1. HfZr4O (C2/c), interstitial O: DFT (r2SCAN) binding energy of a single interstitial O atom 5.96 eV, effective volume of one added oxygen atom 0.9 Å³, O-induced change in net cell magnetic moment (one atom added) 0.00 μB
2. Ta11V4 (P4_2/mnm), O_i: DFT (r2SCAN) binding energy of a single interstitial O atom 3.73 eV, effective volume of one added oxygen atom 7.0 Å³, O-induced change in net cell magnetic moment (one atom added) 0.00 μB
3. distorted infinite-layer CaFeO2, O_i: r²SCAN+U binding energy of a single interstitial O atom 1.88 eV, effective volume of one added oxygen atom 7.7 Å³, O-induced change in net cell magnetic moment (one atom added) 0.00 μB, absolute value of the volume change upon addition of a single oxygen atom 7.66 Å³
4. Mo5C2 (C2/c), O_i: DFT (r2SCAN) binding energy of a single interstitial O atom 1.58 eV, effective volume of one added oxygen atom 5.8 Å³, O-induced change in net cell magnetic moment (one atom added) 0.00 μB